r2SCAN+rVV10 with HSE06 band edges predicts that substitutional bromine on the tellurium site (BrTe) in orthorhombic Cs2Te3 (cesium telluride) [Cmc2_1] (site 8b at 0.25 0.33 0.85, in the growth that favours it most) has a defect formation energy at the valence band maximum (q = +1) of -0.05 eV, a defect formation energy at the valence band maximum (q = 0) of 0.60 eV and a defect formation energy at the valence band maximum (q = -1) of 1.59 eV.